We ran DFT-r2SCAN on a free-standing [110] nanowire (d = 0.55 nm) of tetragonal W2N (I41/amd, No. 141) (modeled as a periodic W8N4 cell of 12 atoms) and found that its N_broken/N_bulk for bonds no longer than 2.53 Å in the ideal cut is 38 % and its share of atoms with fewer nearest neighbours than in the bulk (ideal cut) is 83 %.